Calculated properties

Task: estimate the DFT (r2SCAN) result for Sn4Zr6Y (R-3m, rhombohedral).
Answer: ρ × λ (worst axis) 39.0 ×10⁻¹⁶ Ω m²